Simulation summary

We ran r²SCAN+U+rVV10 on Co3NiO8 (space group R-3m) and found that its nickel electric field gradient (V_zz) is -2.53 ×10²¹ V/m², its asymmetry parameter η of the Ni EFG tensor is 0.22, its Ni NQCC (absolute value) is 9.93 MHz, its max. NQR freq. (Ni) is 5.00 MHz, its cobalt electric field gradient (V_zz) is 13.5 ×10²¹ V/m² and its asymmetry parameter η of the Co EFG tensor is 0.06.
When CuTbSi (space group P6_3/mmc) is calculated with r2SCAN, the copper electric field gradient (V_zz) is 7.64 ×10²¹ V/m², the asymmetry parameter η of the Cu EFG tensor is 0.00, the Cu NQCC (absolute value) is 40.6 MHz, the max. NQR freq. (Cu) is 20.3 MHz, the silicon electric field gradient (V_zz) is 0.22 ×10²¹ V/m² and the asymmetry parameter η of the Si EFG tensor is 0.00.